DFT results

Tl$_2$MnSnCl$_6$ [R$\bar{3}$], (11$\bar{2}$0) surface, d$_{slab}$ = 3.7 Å by MACE-MPA-0 (machine-learned potential) (remark: not the ground state) -> surface formation energy 0.17 J/m²
VPd [P4/nmm], (100) surface, d$_{slab}$ = 18.3 Å by DFT (PBEsol) -> surface formation energy 2.35 J/m²
BeP$_2$ [P4$_1$2$_1$2], (001) surface, d$_{slab}$ = 17.0 Å by HSE06 hybrid DFT -> surface formation energy 0.79 J/m²
V$_2$GaC [R$\bar{3}$m], (11$\bar{2}$0) surface, d$_{slab}$ = 5.8 Å by DFT (PBEsol) -> surface formation energy 2.80 J/m²
Ca$_3$Y [P4/nmm], (110) surface, d$_{slab}$ = 8.0 Å by HISS (remark: doubtful: it includes the strain energy of another functional's geometry) -> surface formation energy 0.55 J/m²
Sc$_3$Pt$_2$Al [Immm], (100) surface, d$_{slab}$ = 3.5 Å by r2SCAN+SOC (remark: doubtful: it includes the strain energy of another functional's geometry) -> surface formation energy 1.42 J/m²
Pt$_4$Pd$_4$Bi [I4/mmm], (100) surface, d$_{slab}$ = 16.9 Å by HISS (remark: doubtful: it includes the strain energy of another functional's geometry) -> surface formation energy 1.57 J/m²
Tl$_2$Cu$_2$SnSe$_4$ [Fmm2], (110) surface, d$_{slab}$ = 16.0 Å by DFT (PBEsol) -> surface formation energy 0.18 J/m²
antifluorite Mg$_2$C, (111) surface, d$_{slab}$ = 15.7 Å by r2SCAN meta-GGA -> surface formation energy 0.97 J/m²
CaP$_4$ [P2$_1$/c], (010) surface, d$_{slab}$ = 7.7 Å by vdW-DF3-opt2 (remark: doubtful: it includes the strain energy of another functional's geometry) -> surface formation energy 0.95 J/m²
IrPd2Sn4 [R-3m], (11-20) surface, 10.5 Å film by DFT (PBEsol) -> surface formation energy 1.13 J/m²
MoZn$_3$ [P6$_3$/mmc], (0001) surface, d$_{slab}$ = 4.4 Å by r2SCAN meta-GGA -> surface formation energy 1.65 J/m²
Ag$_2$S$_3$ [Fdd2], (100) surface, d$_{slab}$ = 6.0 Å by WC (remark: doubtful: it includes the strain energy of another functional's geometry) -> surface formation energy 0.43 J/m²
Hf2CuIn [I4/mmm], (100) surface, 11.0 Å film by DFT (PBEsol) -> surface formation energy 1.82 J/m²
ScTa$_2$Ga$_4$ [I4/mmm], (101) surface, d$_{slab}$ = 12.6 Å by r2SCAN meta-GGA -> surface formation energy 1.65 J/m²
Ruddlesden–Popper NaLaTiO$_4$, (100) surface, d$_{slab}$ = 7.5 Å by r2SCAN+D3(BJ) -> surface formation energy 1.15 J/m²
MgCuS$_2$ [P3m1], (11$\bar{2}$0) surface, d$_{slab}$ = 7.6 Å by r2SCAN meta-GGA -> surface formation energy 0.51 J/m²
Ni$_8$N [Fm$\bar{3}$m], (111) surface, d$_{slab}$ = 12.3 Å by DFT (PBEsol) -> surface formation energy 2.25 J/m²
In$_2$Ga$_4$As$_3$Sb$_3$ [P31m], (10$\bar{1}$0) surface, d$_{slab}$ = 19.1 Å by DFT (PBEsol) -> surface formation energy 0.49 J/m²
Sc$_5$Co$_4$Cu [P4/mmm], (110) surface, d$_{slab}$ = 6.5 Å by r2SCAN meta-GGA -> surface formation energy 1.84 J/m²
CaSn$_2$Te$_3$ [Immm], (100) surface, d$_{slab}$ = 11.2 Å by DFT-LDA (remark: doubtful: it includes the strain energy of another functional's geometry) -> surface formation energy 0.53 J/m²
L12 MnNi3 [Pm-3m], (311) surface, 6.3 Å film by PET-OMat-S (machine-learned potential) -> surface formation energy 2.46 J/m²
Y$_3$Sc$_2$InN$_6$ [Cmmm], (010) surface, d$_{slab}$ = 14.2 Å by GAM (remark: doubtful: it includes the strain energy of another functional's geometry) -> surface formation energy 0.83 J/m²
NbGe2 [P6422], (0001) surface, 9.0 Å film by DFT (PBEsol) -> surface formation energy 2.02 J/m²
HfAgGe$_2$ [P4/nmm], (100) surface, d$_{slab}$ = 5.8 Å by HSE06 hybrid DFT (remark: doubtful: it includes the strain energy of another functional's geometry) -> surface formation energy 1.58 J/m²
PdZnIn$_4$ [P4/mmm], (101) surface, d$_{slab}$ = 14.8 Å by HSE06 hybrid DFT (remark: doubtful: it includes the strain energy of another functional's geometry) -> surface formation energy 0.68 J/m²
Mg$_3$WRh$_4$ [I4/mmm], (100) surface, d$_{slab}$ = 6.5 Å by MACE-MPA-0 (machine-learned potential) -> surface formation energy 1.58 J/m²
Nb$_2$Rh$_2$InSb [I$\bar{4}$2d], (110) surface, d$_{slab}$ = 8.7 Å by PET-OMAD-S (machine-learned potential) -> surface formation energy 1.85 J/m²
Mg5Zn4Al4 [I4/m], (101) surface, 7.6 Å film by DFT (PBEsol) -> surface formation energy 0.94 J/m²
TaNbVW [F-43m], (110) surface, 6.7 Å film by r2SCAN+SOC -> surface formation energy 2.75 J/m²
NbN [I4$_1$md], (110) surface, d$_{slab}$ = 7.1 Å by r2SCAN meta-GGA -> surface formation energy 2.96 J/m²
NbPdSi [Pnma], (010) surface, d$_{slab}$ = 5.6 Å by HSE06 hybrid DFT (remark: doubtful: it includes the strain energy of another functional's geometry) -> surface formation energy 2.51 J/m²